First-principles data

At the DFT (r2SCAN) level, the (310) face of Hf4AlP (P4/mcc, No. 124) shows an E_vac − EF of 3.8 eV. According to DFT (r2SCAN), the (061) face of Mg7In5 (Cmmm, No. 65) has an E_vac − EF of 3.8 eV.